DFT results

rocksaline MgMoN2, +1% equibiaxial strain in (0001)
functional: DFT-r2SCAN
E_strained − E_unstrained: 4.001 meV atom⁻¹
direction-averaged in-plane stress σ_ip (positive for tension): 6.869 GPa

Na3H2At (I4/mmm), +2% biaxial strain in the (001) plane, other dimensions held
functional: DFT-r2SCAN
E_strained − E_unstrained: 2.909 meV atom⁻¹
direction-averaged in-plane stress σ_ip (positive for tension): 1.040 GPa

BAlAs2 (Pmm2), -1.5% biaxial strain in the (001) plane
functional: DFT-r2SCAN
E_strained − E_unstrained: 4.828 meV atom⁻¹
direction-averaged in-plane stress σ_ip (positive for tension): -2.922 GPa

B1 indium nitride, uniaxially strained by +0.5% along [111]
functional: DFT (LDA)
E_strained − E_unstrained: 0.233 meV atom⁻¹
uniaxial stress σ (positive in tension): 1.501 GPa

stannite Cu2CdSiTe4 (I-42m), +3% biaxial strain in the (110) plane
functional: r2SCAN+D3(BJ)-ATM
E_strained − E_unstrained: 15.26 meV atom⁻¹
direction-averaged in-plane stress σ_ip (positive for tension): 2.875 GPa

1T-SiTe2 (P-3m1), -1.2% biaxial strain in the (0001) plane
functional: r2SCAN+rVV10
E_strained − E_unstrained: 3.379 meV atom⁻¹
direction-averaged in-plane stress σ_ip (positive for tension): -1.712 GPa

GaSnSb (P-3m1), -1.5% uniaxial strain along [1-100]
functional: MACE-MPA-0 (machine-learned potential)
E_strained − E_unstrained: 0.973 meV atom⁻¹
uniaxial stress σ (positive in tension): -0.643 GPa

ordered Mg0.2Cd0.8Te (R3m), uniaxially strained by +0.75% along [1-100]
functional: SG4
E_strained − E_unstrained: 0.184 meV atom⁻¹
uniaxial stress σ (positive in tension): 0.280 GPa

LiCaRuGa3 (R3m), +1.5% equibiaxial strain in (0001)
functional: PET-OMAD-S (machine-learned potential)
E_strained − E_unstrained: 2.972 meV atom⁻¹
direction-averaged in-plane stress σ_ip (positive for tension): 1.834 GPa

w-boron nitride (P63mc), uniaxially strained by +2.4% along [1-100]
functional: PET-OMat-S (machine-learned potential)
E_strained − E_unstrained: 9.244 meV atom⁻¹
uniaxial stress σ (positive in tension): 20.29 GPa

ordered Mg0.5Zn0.5S0.25Se0.75 (P3m1), uniaxially strained by +1% along [11-20]
functional: DFT-r2SCAN
E_strained − E_unstrained: 0.451 meV atom⁻¹
uniaxial stress σ (positive in tension): 0.608 GPa

YScAl2N4 (C2/m), +2.4% equibiaxial strain in (010)
functional: DFT-r2SCAN
E_strained − E_unstrained: 13.84 meV atom⁻¹
direction-averaged in-plane stress σ_ip (positive for tension): 8.265 GPa

beta-MoSi2 (P6222), +2.4% biaxial strain in the (10-10) plane
functional: BEEF-vdW
E_strained − E_unstrained: 22.09 meV atom⁻¹
direction-averaged in-plane stress σ_ip (positive for tension): 10.68 GPa

ordered MoS0.5Se0.5Te (R3m), +1.2% equibiaxial strain in (0001)
functional: DFT (LDA)
E_strained − E_unstrained: 3.827 meV atom⁻¹
direction-averaged in-plane stress σ_ip (positive for tension): 2.385 GPa

Ca4OS3 (Pmn21), strained +1.2% in shear between [100] and [010]
functional: DFT-r2SCAN
E_strained − E_unstrained: 0.027 meV atom⁻¹
shear stress component: 0.030 GPa

15R-zinc sulphide, +1.5% equibiaxial strain in (0001)
functional: r2SCAN+D4
E_strained − E_unstrained: 4.333 meV atom⁻¹
direction-averaged in-plane stress σ_ip (positive for tension): 2.344 GPa